HgCr2S4 [Fd-3m], on the r2SCAN structure by HSE06 -> calculated band gap 1.02 eV [experiment: optical gap = 1.4 eV (spinel, 298 K)]
InI [Cmcm, orthorhombic], r2SCAN+rVV10 optimized structure by G0W0 from r²SCAN -> calculated band gap 1.93 eV
Nd3Te4 [I-43d] by HSE06 (remark: 4f levels left out) -> calculated band gap 0.00 eV
CdCu2SiS4 [Pmn21, orthorhombic], r²SCAN-relaxed geometry by HSE06 with spin-orbit coupling -> calculated band gap 2.33 eV [experiment: band gap = 2.45 eV (orthorhombic)]